According to r²SCAN with hybrid band edges, a-B0.8Ge0.2O1.6/4H-SiC (remark: a learned potential made the glass; this method failed a lab check: barrier for electrons) has a conduction band offset (B0.8Ge0.2O1.6 relative to 4H-SiC) of 2.729 eV.